vdW-DF2 gives Hg2ZnS2Se (#5) (remark: doubtful: it relaxed to a cell whose proportions differ from the given one's by over 8%) a B0 of 21 GPa.
r2SCAN meta-GGA gives WUN4 (#123) (+0.5% biaxial strain parallel to (001)) (remark: without LO-TO splitting) a highest-frequency Γ mode without LO–TO splitting of 747 1/cm.
r2SCAN meta-GGA gives Ba2CaRuO6 (I4/m) (remark: not the ground state) an a-axis lattice constant of 5.904 Å, a lattice parameter c of 8.366 Å, a density ρ of 5.829 g/cm^3 and an average distance from each atom to its closest neighbor of 2.143 Å.
optPBE-vdW gives AgAuGe4P4 (#13) a N(E) within ~0.4 eV of EF of 0.304 states/eV per atom.